Calculated properties

| crystal | symmetry | system | method | result |
|---|---|---|---|---|
| MgRh₅ | R32, #155 | - | SCAN+rVV10 | density of states within about 0.2 eV of the Fermi energy 1.315 states/eV per atom |
| barium aluminum tantalate (Ba₂AlTaO₆) | Fm-3m, #225 | at a pressure of 10 GPa | HSE06 | theoretical band-gap energy 4.86 eV |
| zinc silicon nitride (ZnSiN₂) | P3m1, #156 | - | MACE-MPA-0 (machine-learned potential) | bulk modulus B 165 GPa |
| Sn₃SiO₈ | Cmmm, #65 | fixed Sn₃GeO₈ cell | r2SCAN | average nearest-neighbor distance ⟨d_NN⟩ 1.930 Å; Si-site bond length averaged over the 6 nearest neighbours 1.849 Å |